Calculated properties

crystal; case; functional; Bader charge of As (ground state) [e]; change in the Bader charge of As (from the perfect crystal) [e]
AsGa; copper–silicon defect pair (Cu_Ga–Si_As), charge -1, atom: As with 1 Cu at 2.35 Å and 3 Ga at 2.43 to 2.46 Å, 2.4 Å from the defect; DFT (r2SCAN); -0.61; 0.06
CuAu-I ordered As₂GaIn; beryllium–hydrogen defect pair (Be_Ga–Hᵢ), In and Ga in alternate (001) planes (the real alloy is mostly random), charge 0, atom: As with 1 H at 1.53 Å, 1 Ga at 2.47 Å and 2 In at 2.64 Å, 1.5 Å from the defect; DFT (r2SCAN); -0.26; 0.43